Task: estimate the ωB97M-V//ωB97X-D3(BJ) result for the electron-impact fragmentation of MoCl(NH2) gas into the positive ion MoCl⁺ and the negative ion NH2⁻ (remark: not checked against measurements).
Answer: thermochemical threshold energy at 0 K 10.68 eV

Q: What does harmonic transition-state theory on r²SCAN+rVV10//rev-vdW-DF2 give for bond scission in CH3CH2CH2C* yielding CH3CH2CHC* + H* on Si-terminated TiSi(210) (axes chosen so that b < c < a) (remark: the same calculation in rev-vdW-DF2 missed its lab check on barriers)?
A: The log10 of the forward rate constant in s⁻¹ (200 °C) is 7.6, the log10 of the forward rate constant in s⁻¹ (300 °C) is 8.6, the log10 of the forward rate constant in s⁻¹ (400 °C) is 9.3 and the log10 of the backward rate constant in s⁻¹ (300 °C, per site at unit coverages) is 10.2.

Q: What does r2SCAN give for an O atom (bonded to 2 In and 1 Zn; 3.18 Å from the defect) at interstitial H (charge -1; as a hydroxyl; nearest metals Zn at 2.4 Å, Zn at 2.4 Å, Zn at 2.5 Å, Ga at 2.8 Å and In at 3.0 Å) in amorphous oxide with a metal composition of In:Ga:Zn = 1:1:2 (remark: not checked against measurements; a learned potential made the glass; it may ionize in a larger cell; metals trap two of the electrons, and in HSE06 such forms are almost never as stable as charge +1; without the cell's charged background, about 0.2 eV higher per unit of positive charge; with the core hole its sign may differ)?
A: The initial-state O 1s binding-energy shift (relative to its element's mean in the defect-free film) is -0.65 eV and the initial-state O 1s binding-energy shift (relative to the same atom without the defect) is -0.03 eV.

Task: estimate the PBEsol result for randomly placed Si atoms on Mo sites in MoSi2 [I4/mmm] (12.2 per 100 lattice sites, or 37% of the Mo sites) (remark: the lattice partly rebuilt itself on relaxing).
Answer: density of states at the Fermi level 0.33 states/(eV atom)

Q: What does r²SCAN on r²SCAN+rVV10 geometries give for a vacuum-separated ZrO2 (001) slab containing 6 cation layers and constructed from the monoclinic structure (space group P21/c) (HCl adsorbed on both faces, 1 per 27 Å² on each) (remark: not checked against measurements; sensitive to the arrangement of H)?
A: The magnitude of the difference between its faces' vacuum levels is 0.04 eV.

Task: estimate the ωB97M-V//r²SCAN+rVV10 result for the reaction Zr-O-H* + HfCl4 → Zr-O-HfCl3* + HCl (next cycle's ligand exchange; following O-H* + ZrCl4 → O-ZrCl3* + HCl and then O-ZrCl3* + H2O → O-ZrCl2(OH)* + HCl and then O-ZrCl2(OH)* + H2O → O-ZrCl(OH)2* + HCl and then O-ZrCl(OH)2* + H2O → O-Zr(OH)3* + HCl; the grafted Zr is bonded to one O and one OH of the surface) on α-cristobalite SiO2(101) with 4.9 single Si-OH groups per nm² (1.63 nm² simulation cell) (remark: r2SCAN+rVV10 missed its lab check on barriers; a lower path may exist).
Answer: activation barrier (from the adsorbed state) 1.37 eV, transition-state energy (relative to the separated reactants) -0.82 eV, reverse barrier (from the adsorbed products) 0.06 eV and overall barrier (largest rise from any state to a later one, desorption included) 1.53 eV

Q: What does B2GP-PLYP-D3(BJ)//ωB97X-D3(BJ) give for the gas-phase dissociative electron attachment e⁻ + Si(OH)2(OMe)2 → Si(OH)(OMe)2⁻ + OH (remark: not checked against measurements)?
A: The thermochemical threshold energy at 0 K is 4.53 eV.

Q: What does PBEsol give for LiNbO3 [R3c] (LiNbO3-type structure, in tension along [10-10], other stresses relaxed)?
A: The true tensile stress (at 1% tensile strain) is 1.60 GPa, the true tensile stress (at 2.5% tensile strain) is 3.89 GPa, the true tensile stress (at 5% tensile strain) is 7.06 GPa, the true tensile stress (at 7.5% tensile strain) is 9.39 GPa, the true tensile stress (at 8.8% tensile strain) is 9.83 GPa and the true tensile stress (at 10% tensile strain) is 9.60 GPa.

Task: estimate the r²SCAN+rVV10//rev-vdW-DF2 result for Al(N(CH3)2) adsorbed on Al-terminated θ-CuAl2(001) (remark: the same calculation in rev-vdW-DF2 missed its lab check).
Answer: formation energy (against Al(s), CH4(g), NH3(g) and H2(g)) 1.23 eV

Task: estimate the optB88-vdW//r²SCAN+rVV10 result for the reaction MoF6 → MoF5* + F* (opening one of the surface's Si-N bonds) on β-Si3N4(0001) with 6.0 OH and 6.0 NH per nm² (1.50 nm² cell) (remark: not checked against measurements; other bonds change too; the slab has a lower form).
Answer: reaction energy (from the separated reactants to the adsorbed products) 0.93 eV

Q: What does r2SCAN give for a Zn atom (bonded to 4 O and 1 H; to 4 O without the defect; 2.16 Å from the defect) at interstitial H (charge -1; as H on metal; nearest metals Ga at 1.7 Å, In at 1.9 Å, Zn at 2.2 Å, Ga at 3.0 Å and In at 3.4 Å) in amorphous oxide with a metal composition of In:Ga:Zn = 3:1:2 (remark: not checked against measurements; a learned potential made the glass; the structure isn't a minimum in HSE06; usually not the lowest form at this charge; without the cell's charged background, about 0.2 eV higher per unit of positive charge; with the core hole its sign may differ)?
A: The initial-state Zn 1s binding-energy shift (relative to its element's mean in the defect-free film) is 0.15 eV and the initial-state Zn 1s binding-energy shift (relative to the same atom without the defect) is 0.12 eV.

Task: estimate the RPBE result for the Bi_Cu substitutional defect at the Σ5(210)[001] STGB in fcc Cu (0.14 nm² of boundary per Bi atom, tensile test along the boundary normal at T = 0 K, in-plane lattice constants held fixed, 30-site bicrystal, shortest in-plane dimension 3.6 Å, boundary separation 12 Å) (remark: not checked against measurements; usually a few % past an instability).
Answer: ideal tensile strength (the highest normal stress) 8.5 GPa